{"compound": "PbHfN2O8", "space_group": "P-3", "method": "rMGGAC", "calculated bandgap [eV]": 4.5}
{"compound": "Zr3GeP", "space_group": "P-1", "method": "PET-OMAD-S (machine-learned potential)", "Hill-averaged shear modulus GH [GPa]": 42.61, "Hill-averaged Young's modulus [GPa]": 113.8, "ω_max(Γ) of the simulation cell [cm⁻¹]": 461.5, "ΔE vs. Cmcm order [meV atom⁻¹]": 109.6, "νH": 0.335, "longitudinal sound speed in the polycrystalline material [km/s]": 5.194}